DFT results

Crystal, System, Theory, Remark, Result
Ru in place of one N atom 4.3 Å below the TiN(100) surface, -, r²SCAN+rVV10 on rescaled rev-vdW-DF2 geometries, the same calculation in rev-vdW-DF2 missed its lab check on pure metals, "substitution energy (Ru taken from solid Ru, N returned to gaseous NH3 minus 3/2 H2) 7.73 eV"
bare Ru(0001) surface, "surface Ru atom (bonded to 9 Ru, and to 2 C of the adsorbate; level with the adsorbate-free surface's top heavy atom; one of 2 alike) beside the adsorbed product of the step aniline → NHPh* + H* (aniline dissociates at a bond to H), coverage 0.99 per nm²", r²SCAN ΔSCF on r²SCAN+rVV10 geometries, "its lab check passed, but had no case like this; the product may have lower forms", "Ru 3d5/2 BE (vs. EF, one-point calibration to experiment) 279.71 eV; Ru 3d5/2 BE shift from the substrate signal -0.28 eV; ΔBE_initial(Ru 3d5/2) vs. substrate peak -0.27 eV; final-state term of ΔEB(Ru 3d5/2) relative to the substrate peak -0.01 eV"
amorphous In-Ga-Zn oxide (In:Ga:Zn = 10:1:1), "In atom (with a share of the trapped electrons; neighbours O at 2.14, 2.16, 2.21 and 2.36 Å; nearest metal In at 2.69 Å; 2.25 Å from the defect) at an O vacancy holding one H (charge -1; as H on metal; the missing O was bonded to 3 In; nearest metals In at 2.1 Å, In at 2.2 Å, In at 2.3 Å, In at 2.6 Å and In at 3.6 Å)", r²SCAN ΔSCF, "not checked against measurements; a learned potential made the glass; it may ionize in a larger cell; metals trap two of the electrons, and in HSE06 such forms are almost never as stable as charge +1; without the cell's charged background, about 0.2 eV higher per unit of positive charge", In 3d core-level shift (CLS) from the mean In binding energy in the pristine film -0.38 eV
gas-phase protolysis Ru(CH3)Cp(CO)2 + N2H4 → Ru(NH2NH)Cp(CO)2 + CH4, -, ωB97M-V//ωB97X-D3(BJ), this method missed its lab check on transition metals' reaction enthalpies, ΔH_rxn at 298 K 7.4 kJ/mol; reaction Gibbs energy ΔrG at 100 °C and 1 bar 15.5 kJ/mol; reaction Gibbs energy ΔrG at 200 °C and 1 bar 18.0 kJ/mol; reaction Gibbs energy ΔrG at 300 °C and 1 bar 20.5 kJ/mol; reaction Gibbs energy ΔrG at 400 °C and 1 bar 23.0 kJ/mol
gaseous SO(OH)2⁻, "doublet, in loosely held pieces, anion of: sulfurous acid", ωB97X-D3(BJ), -, ZPVE 0.851 eV; min. harmonic vib. freq. 65 1/cm; maximum harmonic wavenumber ν̃_max 3731 1/cm
the gas-phase reaction SbH2Et → SbH2 + Et, -, CCSD(T)//PBE0-D3(BJ), -, enthalpy of bond dissociation at 298 K 226.8 kJ/mol
aqueous half-reaction [VOF3(HF)(H2O)] + H⁺ + e⁻ ⇌ [VF4(H2O)2], -, r²SCAN-D4/SMD//B3LYP-D4 with no outer waters, the same calculation in ωB97M-V/SMD missed its lab check; the method's mean absolute error on like measurements is 0.26 V, standard potential E° vs. SHE 0.76 V
GaN, "silver dopant on a gallium site, net spin 1 μB at charge -1 and 0 μB at charge -2, in a metastable form at charge -1", DFT-HSE06, such energies were too low in their lab check, "vertical photoluminescence energy for electron capture at charge -1 0.88 eV; vertical optical transition energy for electron ionization at q = -2 1.79 eV; vertical PL energy, valence band hole captured by the defect at q = -2 1.42 eV; vertical optical transition energy for hole ionization at q = -1 2.33 eV"
reaction chd* → cyclo[CH2CHCHCHCHCH]* + H* on Mo/N-terminated β-Mo2N(001), "chd: 1,3-cyclohexadiene", r²SCAN+rVV10//rev-vdW-DF2, the same calculation in rev-vdW-DF2 missed its lab check, "activation energy from the adsorbed reactant 0.60 eV; transition-state level on the energy profile, with the gas-phase reactant as zero -2.42 eV"
reaction H2* + Cl* → HCl* + H* on Ir(111) precovered with 5.8 I per nm², 1.03 nm² cell, optB88-vdW//rev-vdW-DF2, "the same calculation in rev-vdW-DF2 missed its lab check on clean surfaces' barriers; an adsorbed state may be short-lived; only a state on top of the layer, and a chemisorbed one may have been missed", activation barrier with respect to the separately adsorbed reactants 0.68 eV
amorphous Ga2O3, "Ga atom (with a share of the trapped electrons; neighbours O at 1.88, 1.88 and 1.94 Å; nearest metal Ga at 2.46 Å; 1.31 Å from the defect) at an O vacancy holding one H (charge -1; as H on metal; the missing O was bonded to 3 Ga; nearest metals Ga at 1.3 Å, Ga at 1.8 Å, Ga at 2.5 Å, Ga at 3.0 Å and Ga at 3.1 Å)", HSE06 on r²SCAN geometries, "such values missed their lab check; a learned potential made the glass; metals trap two of the electrons, and in HSE06 such forms are almost never as stable as charge +1", quadrupole interaction constant C_Q of the ⁷¹Ga nucleus -17.9 MHz; EFG asymmetry parameter η 0.87
amorphous indium gallium oxide with an atomic In:Ga ratio of 2:1, "In atom (with a share of the trapped electrons; neighbours O at 2.19, 2.25, 2.27, 2.31 and 2.34 Å; nearest metal In at 2.97 Å; 4.12 Å from the defect) at interstitial H (charge -1; as a hydroxyl; nearest metals In at 2.4 Å, In at 2.6 Å, In at 2.7 Å, In at 2.8 Å and Ga at 3.1 Å)", HSE06 ΔSCF on r²SCAN geometries, "not checked against measurements; a learned potential made the glass; metals trap two of the electrons, and in HSE06 such forms are almost never as stable as charge +1; without the cell's charged background, about 0.2 eV higher per unit of positive charge", In 3d core-level shift (CLS) from the mean In binding energy in the pristine film -0.26 eV